Calculated properties

compound & case & theory & remark & net s spin on the atom (in its PAW sphere) [electrons] & net p spin on the atom (in its PAW sphere) [electrons] & net d spin on the atom (in its PAW sphere) [electrons] \\
\hline
amorphous InGaZnO4 (cooled at 3 K/ps) & Zn atom (neighbours O at 1.88, 1.91, 1.92 and 2.07 Å; nearest metal Zn at 2.89 Å; 2.64 Å from the defect) at an O vacancy (charge +1; the missing O was bonded to 1 In, 1 Ga and 2 Zn; nearest metals In at 1.7 Å, Ga at 2.0 Å, Zn at 2.3 Å, Zn at 2.6 Å and Ga at 3.5 Å) & LAK on r2SCAN geometries & a learned potential made the glass; this form is never the stable one in HSE06 & -0.002 & -0.002 & 0.006 \\